Calculated properties

Task: estimate the r2SCAN result for an O atom (bonded to 2 In and 1 Ga; 3.96 Å from the defect) at an O vacancy (charge +2; the missing O was bonded to 2 In and 1 Ga; nearest metals In at 1.6 Å, Ga at 2.6 Å, In at 2.6 Å, Ga at 3.1 Å and Ga at 3.6 Å) in a-InGaO (In:Ga = 1:2) (remark: not checked against measurements; a learned potential made the glass; includes a lasting rearrangement of the glass; without the cell's charged background, about 0.2 eV higher per unit of positive charge; with the core hole its sign may differ).
Answer: initial-state O 1s binding-energy shift (relative to its element's mean in the defect-free film) -0.03 eV and initial-state O 1s binding-energy shift (relative to the same atom without the defect) 0.21 eV

Task: estimate the r2SCAN result for an O atom (bonded to 2 In and 1 Ga; to 2 In and 2 Ga without the defect; 2.74 Å from the defect) at an O vacancy (charge +2; the missing O was bonded to 3 In and 1 Ga; nearest metals In at 2.3 Å, Ga at 2.4 Å, In at 2.6 Å, In at 2.8 Å and In at 3.8 Å) in a-InGaO (In:Ga = 1:1) (remark: not checked against measurements; a learned potential made the glass; without the cell's charged background, about 0.2 eV higher per unit of positive charge; with the core hole its sign may differ).
Answer: initial-state O 1s binding-energy shift (relative to its element's mean in the defect-free film) 0.32 eV and initial-state O 1s binding-energy shift (relative to the same atom without the defect) 0.18 eV

Q: What does r2SCAN give for an O atom (bonded to 2 In and 1 Ga; 3.32 Å from the defect) at an O vacancy holding one H (charge -1; as H on metal; the missing O was bonded to 2 In and 1 Ga; nearest metals In at 1.6 Å, Ga at 2.4 Å, In at 2.4 Å, Ga at 2.8 Å and Zn at 3.1 Å) in amorphous oxide with a metal composition of In:Ga:Zn = 2:3:1 (remark: not checked against measurements; a learned potential made the glass; metals trap two of the electrons, and in HSE06 such forms are almost never as stable as charge +1; without the cell's charged background, about 0.2 eV higher per unit of positive charge; with the core hole its sign may differ)?
A: The initial-state O 1s binding-energy shift (relative to its element's mean in the defect-free film) is -0.60 eV and the initial-state O 1s binding-energy shift (relative to the same atom without the defect) is -0.34 eV.

Task: estimate the r2SCAN result for an O atom (bonded to 2 In and 1 Ga; 2.83 Å from the defect) at an O vacancy holding one H (charge -1; as H on metal; the missing O was bonded to 1 In and 2 Ga; nearest metals Ga at 1.7 Å, Ga at 2.1 Å, Ga at 2.5 Å, In at 3.2 Å and In at 3.4 Å) in amorphous oxide with a metal composition of In:Ga:Zn = 1:2:1 (remark: not checked against measurements; a learned potential made the glass; metals trap two of the electrons, and in HSE06 such forms are almost never as stable as charge +1; includes a lasting rearrangement of the glass; without the cell's charged background, about 0.2 eV higher per unit of positive charge; with the core hole its sign may differ).
Answer: initial-state O 1s binding-energy shift (relative to its element's mean in the defect-free film) -0.26 eV and initial-state O 1s binding-energy shift (relative to the same atom without the defect) -0.03 eV

Task: estimate the r2SCAN result for an O atom (bonded to 2 Ga and 1 Zn; 3.02 Å from the defect) at interstitial H (charge -1; as a hydroxyl; nearest metals Zn at 2.3 Å, Ga at 2.4 Å, Ga at 2.5 Å, Zn at 2.6 Å and Ga at 3.3 Å) in a-GaZnO (Ga:Zn = 2:1) (remark: not checked against measurements; a learned potential made the glass; it may ionize in a larger cell; metals trap two of the electrons; without the cell's charged background, about 0.2 eV higher per unit of positive charge; with the core hole its sign may differ).
Answer: initial-state O 1s binding-energy shift (relative to its element's mean in the defect-free film) 0.18 eV and initial-state O 1s binding-energy shift (relative to the same atom without the defect) -0.25 eV

Task: estimate the r2SCAN result for an O atom (bonded to 2 In, 1 Ga and 1 Zn; 2.96 Å from the defect) at an O vacancy with one H 3.6 Å away (charge -1; as H on metal; the missing O was bonded to 2 In, 1 Ga and 1 Zn; the metals nearest to the vacant site are Zn at 1.8 Å, In at 1.8 Å, Zn at 2.5 Å, In at 2.7 Å and In at 3.5 Å) in amorphous In-Ga-Zn oxide (In:Ga:Zn = 4:1:1) (remark: not checked against measurements; a learned potential made the glass; it may ionize in a larger cell; metals trap two of the electrons, and in HSE06 such forms are almost never as stable as charge +1; without the cell's charged background, about 0.2 eV higher per unit of positive charge; with the core hole its sign may differ).
Answer: initial-state O 1s binding-energy shift (relative to its element's mean in the defect-free film) -0.22 eV and initial-state O 1s binding-energy shift (relative to the same atom without the defect) -0.01 eV

Q: What does r2SCAN give for an O atom (bonded to 2 Ga and 1 Zn; 3.30 Å from the defect) at an O vacancy with one H 2.4 Å away (charge -1; as H on metal; the missing O was bonded to 1 Ga and 2 Zn; the metals nearest to the vacant site are Ga at 1.4 Å, Zn at 1.6 Å, Zn at 1.7 Å, Ga at 3.3 Å and Ga at 3.4 Å) in a-GaZnO (Ga:Zn = 1:1) (remark: not checked against measurements; a learned potential made the glass; metals trap two of the electrons; without the cell's charged background, about 0.2 eV higher per unit of positive charge; with the core hole its sign may differ)?
A: The initial-state O 1s binding-energy shift (relative to its element's mean in the defect-free film) is -0.09 eV and the initial-state O 1s binding-energy shift (relative to the same atom without the defect) is -0.08 eV.

Q: What does r2SCAN give for an O atom (bonded to 2 Ga and 1 Zn; 2.92 Å from the defect) at an O vacancy holding one H (charge +1; as H on metal; the missing O was bonded to 3 Ga; nearest metals Ga at 1.7 Å, Ga at 2.7 Å, Ga at 2.8 Å, Ga at 3.1 Å and Ga at 3.4 Å) in a-GaZnO (Ga:Zn = 5:1) (remark: not checked against measurements; a learned potential made the glass; without the cell's charged background, about 0.2 eV higher per unit of positive charge; with the core hole its sign may differ)?
A: The initial-state O 1s binding-energy shift (relative to its element's mean in the defect-free film) is -0.01 eV and the initial-state O 1s binding-energy shift (relative to the same atom without the defect) is -0.25 eV.

Q: What does r2SCAN give for an O atom (bonded to 1 Ga and 3 Zn; 3.62 Å from the defect) at interstitial H (charge -1; as H on metal; nearest metals Zn at 1.8 Å, Zn at 1.8 Å, Zn at 2.6 Å, Zn at 2.8 Å and Zn at 2.8 Å) in amorphous Ga-Zn oxide (Ga:Zn = 1:5) (remark: not checked against measurements; a learned potential made the glass; usually not the lowest form at this charge; without the cell's charged background, about 0.2 eV higher per unit of positive charge; with the core hole its sign may differ)?
A: The initial-state O 1s binding-energy shift (relative to its element's mean in the defect-free film) is -0.27 eV and the initial-state O 1s binding-energy shift (relative to the same atom without the defect) is -0.07 eV.

Q: What does r2SCAN give for an O atom (bonded to 1 In and 2 Ga; to 2 In and 2 Ga without the defect; 3.75 Å from the defect) at an O vacancy holding one H (charge +1; as H on metal; the missing O was bonded to 1 In and 2 Ga; nearest metals Ga at 1.8 Å, In at 2.3 Å, Ga at 3.0 Å, Ga at 3.6 Å and Ga at 3.7 Å) in a-InGaO (In:Ga = 1:5) (remark: not checked against measurements; a learned potential made the glass; includes a lasting rearrangement of the glass; without the cell's charged background, about 0.2 eV higher per unit of positive charge; with the core hole its sign may differ)?
A: The initial-state O 1s binding-energy shift (relative to its element's mean in the defect-free film) is -0.64 eV and the initial-state O 1s binding-energy shift (relative to the same atom without the defect) is -0.51 eV.

Task: estimate the r2SCAN result for an O atom (bonded to 3 Ga and 1 Zn; 3.68 Å from the defect) at interstitial H (charge +1; as a hydroxyl; nearest metals Ga at 2.5 Å, Ga at 2.6 Å, Ga at 2.6 Å, Ga at 3.1 Å and Ga at 3.2 Å) in amorphous oxide with a metal composition of In:Ga:Zn = 1:4:1 (remark: not checked against measurements; a learned potential made the glass; without the cell's charged background, about 0.2 eV higher per unit of positive charge; with the core hole its sign may differ).
Answer: initial-state O 1s binding-energy shift (relative to its element's mean in the defect-free film) -0.10 eV and initial-state O 1s binding-energy shift (relative to the same atom without the defect) 0.05 eV

Task: estimate the r2SCAN result for an O atom (bonded to 2 In and 1 Zn; 2.59 Å from the defect) at interstitial H (charge +1; as a hydroxyl; nearest metals Zn at 2.4 Å, In at 2.8 Å, In at 2.8 Å, In at 2.9 Å and In at 3.2 Å) in a-InZnO (In:Zn = 2:1) (remark: not checked against measurements; a learned potential made the glass; without the cell's charged background, about 0.2 eV higher per unit of positive charge; with the core hole its sign may differ).
Answer: initial-state O 1s binding-energy shift (relative to its element's mean in the defect-free film) -0.12 eV and initial-state O 1s binding-energy shift (relative to the same atom without the defect) -0.03 eV

Task: estimate the r2SCAN result for an O atom (bonded to 3 Ga; 3.40 Å from the defect) at an O vacancy (charge +2; the missing O was bonded to 3 Ga; nearest metals Ga at 1.7 Å, Ga at 2.1 Å, Ga at 2.8 Å, Ga at 3.1 Å and Ga at 3.6 Å) in amorphous Ga$_2$O$_3$ (a-Ga$_2$O$_3$) (remark: not checked against measurements; a learned potential made the glass; includes a lasting rearrangement of the glass; without the cell's charged background, about 0.2 eV higher per unit of positive charge; with the core hole its sign may differ).
Answer: initial-state O 1s binding-energy shift (relative to its element's mean in the defect-free film) 0.27 eV and initial-state O 1s binding-energy shift (relative to the same atom without the defect) 0.64 eV

Task: estimate the r2SCAN result for an O atom (bonded to 1 Ga and 3 Zn; 3.98 Å from the defect) at an O vacancy (charge +2; the missing O was bonded to 4 Zn; nearest metals Zn at 2.2 Å, Zn at 2.6 Å, Zn at 2.8 Å, Ga at 3.1 Å and Zn at 3.3 Å) in a-GaZnO (Ga:Zn = 1:2) (remark: not checked against measurements; a learned potential made the glass; includes a lasting rearrangement of the glass; without the cell's charged background, about 0.2 eV higher per unit of positive charge; with the core hole its sign may differ).
Answer: initial-state O 1s binding-energy shift (relative to its element's mean in the defect-free film) -0.22 eV and initial-state O 1s binding-energy shift (relative to the same atom without the defect) 0.11 eV

Task: estimate the r2SCAN result for an O atom (neighbours Ga at 1.84 Å (which has 3 O), Ga at 1.85 Å (5 O), In at 2.24 Å (6 O); 3.25 Å from the defect) at an O vacancy holding one H (charge -1; as H on metal; the missing O was bonded to 2 Ga and 2 Zn; nearest metals Ga at 1.6 Å, Zn at 1.7 Å, Zn at 2.0 Å, Ga at 2.5 Å and Zn at 3.4 Å) in InGaZnO$_4$ quenched into the amorphous state at 3 K ps⁻¹ (remark: not checked against measurements; a learned potential made the glass; it may ionize in a larger cell; metals trap two of the electrons, and in HSE06 such forms are almost never as stable as charge +1; without the cell's charged background, about 0.2 eV higher per unit of positive charge; with the core hole its sign may differ).
Answer: initial-state O 1s binding-energy shift (relative to its element's mean in the defect-free film) -0.69 eV and initial-state O 1s binding-energy shift (relative to the same atom without the defect) -0.36 eV

Q: What does r2SCAN give for an O atom (bonded to 1 In, 1 Ga and 2 Zn; 2.67 Å from the defect) at interstitial H (charge -1; as H on metal; nearest metals Ga at 1.6 Å, In at 2.3 Å, Zn at 2.7 Å, In at 2.8 Å and In at 3.3 Å) in amorphous oxide with a metal composition of In:Ga:Zn = 3:2:1 (remark: not checked against measurements; a learned potential made the glass; usually not the lowest form at this charge; without the cell's charged background, about 0.2 eV higher per unit of positive charge; with the core hole its sign may differ)?
A: The initial-state O 1s binding-energy shift (relative to its element's mean in the defect-free film) is 0.13 eV and the initial-state O 1s binding-energy shift (relative to the same atom without the defect) is -0.09 eV.